Simulation summary

CH3CH(CH3)OH* → CH3C(CH3)OH* + H* on Ru(0001) precovered with 11.8 F/nm², lateral cell area: 1.02 nm² | optB88-vdW//rev-vdW-DF2 (remark: the same calculation in rev-vdW-DF2 missed its lab check on clean surfaces' barriers; the barrier may be too high, as the path starts above the reactants' lowest state; the barrier may be too low, as DFT didn't follow the whole path) | activation energy (Ea) relative to the adsorbed reactant state: 1.40 eV
reaction Ir(C2H4)2(acac)* → Ir(CH3C(O)CC(CH3)O)(C2H4)2* + H* on Ir(111) precovered with 7.4 Si per nm², 1.61 nm² cell, acac: acetylacetonate | r²SCAN+rVV10//rev-vdW-DF2 (remark: the same calculation in rev-vdW-DF2 missed its lab check on clean surfaces' barriers) | activation energy (Ea) relative to the adsorbed reactant state: 1.38 eV | ETS − E(gas-phase reactant): -2.49 eV
conversion of surface-bound NH3 to surface-bound NH2 and one H adatom on Mo(321) with acac preadsorbed at an areal density of 1.8 nm⁻², 1.67 nm² cell, acac: acetylacetonate | optB88-vdW//rev-vdW-DF2 (remark: the same calculation in rev-vdW-DF2 missed its lab check on clean surfaces' barriers; the layer has a lower arrangement that the search missed) | activation energy (Ea) relative to the adsorbed reactant state: 0.71 eV | reverse activation energy relative to the separately adsorbed products: 1.96 eV
reaction Rh(hfac)(CO)2* → Rh(hfac)(CO)* + CO* on Rh(111) precovered with 5.7 NH per nm², 1.57 nm² cell, hfac: hexafluoroacetylacetonate | RPBE//rev-vdW-DF2 | activation energy (Ea) relative to the adsorbed reactant state: 0.23 eV | ETS − E(gas-phase reactant): -0.22 eV | ETS(covered) − ETS(clean), both relative to the gas phase: -0.08 eV